First-principles data

We ran SevenNet-0 (machine-learned potential) on tetragonal NiCrHf2 (P4/mmm) (on the lattice of Hf2CrPt) (remark: doubtful: it relaxed to a cell whose proportions differ from the given one's by over 8%) and found that its Voigt–Reuss–Hill shear modulus is 31.04 GPa, its E_Hill is 85.66 GPa, its C11 is 184.0 GPa, its C12 is 83.95 GPa, its C13 is 89.14 GPa and its C33 is 176.1 GPa.
We ran SevenNet-l3i5 (machine-learned potential) on tetragonal Fe4PtCo2 (I4mm) and found that its Voigt–Reuss–Hill shear modulus is 47.52 GPa, its E_Hill is 134.6 GPa, its polycrystalline Poisson's ratio ν (Hill average) is 0.417, its polycrystalline longitudinal sound velocity is 5.671 km s⁻¹, its polycrystalline shear wave velocity is 2.144 km s⁻¹ and its Debye characteristic temperature from elastic data is 313.7 K.
We ran PET-OMat-S (machine-learned potential) on monoclinic Bi2Ni3Te2 (C2/m) and found that its Voigt–Reuss–Hill shear modulus is 30.21 GPa, its E_Hill is 79.84 GPa, its polycrystalline Poisson's ratio ν (Hill average) is 0.321, its polycrystalline longitudinal sound velocity is 3.470 km s⁻¹, its polycrystalline shear wave velocity is 1.780 km s⁻¹ and its Debye characteristic temperature from elastic data is 214.7 K.
We ran MACE-MPA-0 (machine-learned potential) on orthorhombic AlNi6Mg5 (Immm) and found that its Voigt–Reuss–Hill shear modulus is 40.05 GPa, its E_Hill is 105.1 GPa, its polycrystalline Poisson's ratio ν (Hill average) is 0.312, its polycrystalline longitudinal sound velocity is 5.394 km s⁻¹, its polycrystalline shear wave velocity is 2.820 km s⁻¹ and its Debye characteristic temperature from elastic data is 392.0 K.
When monoclinic InGa3N2As2 (Pm) is calculated with MACE-MPA-0 (machine-learned potential), the Voigt–Reuss–Hill shear modulus is 30.97 GPa, the E_Hill is 80.49 GPa, the polycrystalline Poisson's ratio ν (Hill average) is 0.300, the empirically predicted hardness HV is 4.676 GPa, the polycrystalline longitudinal sound velocity is 4.308 km s⁻¹ and the polycrystalline shear wave velocity is 2.304 km s⁻¹.
When monoclinic Fe2MnRh6Ti3 (C2/m) is calculated with PET-OMat-S (machine-learned potential) (remark: not the ground state), the Voigt–Reuss–Hill shear modulus is 71.90 GPa, the E_Hill is 187.9 GPa, the polycrystalline Poisson's ratio ν (Hill average) is 0.306, the polycrystalline longitudinal sound velocity is 5.304 km s⁻¹, the polycrystalline shear wave velocity is 2.802 km s⁻¹ and the Debye characteristic temperature from elastic data is 386.8 K.
We ran MACE-MPA-0 (machine-learned potential) on rhombohedral Ga5In2N7 (R3m) and found that its Voigt–Reuss–Hill shear modulus is 71.84 GPa, its E_Hill is 183.4 GPa, its C11 is 258.7 GPa, its C12 is 82.55 GPa, its C13 is 61.44 GPa and its C33 is 303.1 GPa.
We ran PET-OMat-S (machine-learned potential) on Zn4S3Te (Pm) and found that its Voigt–Reuss–Hill shear modulus is 28.09 GPa, its E_Hill is 72.64 GPa, its polycrystalline Poisson's ratio ν (Hill average) is 0.293, its polycrystalline longitudinal sound velocity is 4.618 km s⁻¹, its polycrystalline shear wave velocity is 2.499 km s⁻¹ and its Debye characteristic temperature from elastic data is 294.6 K.